Computed values

According to r²SCAN+rVV10//PBE0-D3(BJ), the gas-phase reaction Sc(Me-amd)3 → Sc(Me-amd)2(CH3) + CH3NCNCH3 (Me-amd: N,N'-dimethylacetamidinate) (remark: not checked against measurements) has a ΔrH(298 K) of 270.0 kJ mol⁻¹. According to CCSD(T)//ωB97X-D3(BJ), gaseous RuI(CO) (name: carbonyliodoruthenium) (remark: not checked against measurements; a ground state's spin is unsure) has a vertical IE of 8.54 eV, an ionization energy (adiabatic) of 8.11 eV and an adiabatic electron affinity EA_ad of 2.66 eV. At the r²SCAN + Boltzmann transport with a constant mean free path level, naldrettite (Pd2Sb) (r2SCAN structure, axes a < c < b) (remark: not checked against measurements) shows a transverse Lorentz-force magnetoresistance Δρ/ρ (mean over three axes, B × MFP = 100 T nm) of 2.7 %, a transverse Lorentz-force magnetoresistance Δρ/ρ (mean over three axes, B × MFP = 1000 T nm) of 89 %, an orbital contribution to the longitudinal magnetoresistance at Bλ = 100 T nm, averaged over x, y and z of 1.1 % and an orbital contribution to the longitudinal magnetoresistance at Bλ = 1000 T nm, averaged over x, y and z of 20 %. According to r²SCAN-D4//ωB97X-D3(BJ), gaseous OsCl4 (name: osmium tetrachloride) (remark: a ground state's spin is unsure) has a singlet–quintet electronic energy gap, E(singlet) − E(quintet) of 0.13 eV and a triplet–quintet electronic energy gap, E(triplet) − E(quintet) of 0.27 eV. According to harmonic transition-state theory on rev-vdW-DF2, breakdown of CHCCCHO already adsorbed on molybdenum (110) into CCCHO* and CH* (remark: this method missed its lab check on barriers) has a base-10 logarithm of the forward reaction rate constant in s⁻¹ at 200 °C of 5.7, a base-10 logarithm of the forward reaction rate constant in s⁻¹ at 300 °C of 7.0, a base-10 logarithm of the forward reaction rate constant in s⁻¹ at 400 °C of 7.9 and a base-10 logarithm of the per-site reverse rate constant in s⁻¹ at 300 °C and unit coverages of 2.6. At the ωB97M-V//ωB97X-D3(BJ) level, the gas-phase ion-pair formation e⁻ + SiFBrI → SiFI⁺ + Br⁻ + e⁻ (remark: not checked against measurements) shows a 0 K thermochemical threshold energy of 8.20 eV. According to r²SCAN+rVV10, a surface Si atom (bonded to O and 2 Si, and to O of the adsorbate; 1.4 Å below the adsorbate-free surface's top heavy atom) beside reacted acetic acid (inserted into a surface Si-Si bond) on OH- and H-passivated Si(100)-2×1 (one of each per dimer, OH lining one side of the row and H the other) (coverage 0.85 per nm²) (remark: other products may be lower) has a silicon–oxygen bond length of 1.65 angstrom, a smallest bond length d(Si–Si) of 2.33 angstrom, a longest Si-Si bond distance of 2.37 angstrom and a r(Si_surf–O_ads) of 1.66 angstrom. At the ωB97X-D3(BJ) level, gaseous NbF2Cl3⁻ (doublet, anion of: trichlorodifluoroniobium) shows a Nb–F interatomic distance (central atom to ligand) of 1.870 angstrom, a shortest Nb–Cl bond length (central atom to ligand) of 2.338 angstrom, a center-to-ligand d_max(Nb–Cl) of 2.422 angstrom, a smallest Cl–Nb–Cl valence angle of 92 °, a max. bond angle Cl-Nb-Cl of 175 ° and a narrowest Cl–Nb–F angle of 89 °. At the r2SCAN meta-GGA level, diffusion of the pair of substitutional S and a vacancy on Si sites in bulk C11b WSi2 (remark: not checked against measurements) shows a migration energy barrier of 1.28 eV. At the HSE06 on r²SCAN+rVV10 geometries level, o-ZrO2 (Pca2₁, polar) ((001) film at +3% biaxial strain) (remark: not checked against measurements) shows a theoretical bandgap of 5.56 eV. At the HSE06 hybrid DFT level, ZnInGaO4 (space group R3m) (ordered model) shows a smallest eigenvalue of the on-site force-constant matrix of Zn of 10.7 eV/Å², an intermediate principal value of the onsite force-constant tensor Φii of the zinc atom of 10.7 eV/Å² and a Zn self-force constant along the stiffest principal axis of 11.0 eV/Å². At the PBEsol on HSE06 geometries level, Nb on Si's site in alpha-quartz SiO2 (space group P3221) (charge 0, spin 1/2, about C2 symmetry, nucleus: O with 2 Si at 1.61 to 1.62 Å, 3.55 Å from the atom with the most spin, mean of 2 alike) shows an isotropic ¹⁷O HFCC of -2.06 MHz, an axial component of the ¹⁷O hyperfine tensor, (A∥ − A_iso)/2 of -0.33 MHz, a ¹⁷O nuclear quadrupole coupling e²Qq/h of -5.11 MHz and a Voronoi spin population of the atom of 0.008 electrons. According to DFT (PBEsol), the band of the bend of OH bonded to two Hf (the 2nd highest in wavenumber of 5 such; one mode per cell) at the reacting site after the step O-H* + HfCl4 → O-HfCl3* + HCl on hydroxyl-terminated monoclinic HfO2(-111) with 2.3 terminal and 2.3 bridged OH per nm² (1.3 nm² cell) (remark: not checked against measurements; the product may have lower forms) has a surface-normal component of the infrared intensity per cell of 12 km/mol. At the PBEsol ΔSCF on r²SCAN+rVV10 geometries level, an I atom (bonded to 3 Ir of the surface) of reacted SiH2I2 (split into HISi (on Ir and O), OH (with O from the slab, with no bond to the surface) and I (on Ir)) on Ir(111), with a quarter layer of O in fcc hollows (2×2) (coverage 0.98 per nm²) (remark: not checked against measurements; other products may be lower) shows an I 3d5/2 binding energy shift relative to I bonded to Si in gas-phase SiH2I2 (work function of the adsorbate-free surface added) of -1.43 eV. At the RPBE//rev-vdW-DF2 level, the H2 adsorbate on Ru(10-11) (remark: the same calculation in rev-vdW-DF2 missed its lab check; some starts fell apart, so it may be short-lived) shows an energy of adsorption (negative = exothermic) of -0.32 eV. At the ωB97M-V//ωB97X-D3(BJ) level, cleavage of the HfCl3–SiCl3 bond in gas-phase Hf(SiCl3)Cl3 (remark: not checked against measurements) shows a bond dissociation energy at 0 K of 2.80 eV.